Calculated properties

| crystal | space group | system | functional | result |
|---|---|---|---|---|
| NbVN2 | Pmm2 | m/n superlattice, m = 2, n = 2 | DFT-PBEsol | mean bond length at the V site for 6-fold coordination 2.103 Å |
| Sr6SnPbNF | F-43m | at the lattice parameters of Ca6SnPbNF | B3LYP | calculated smallest direct gap 0.457 eV |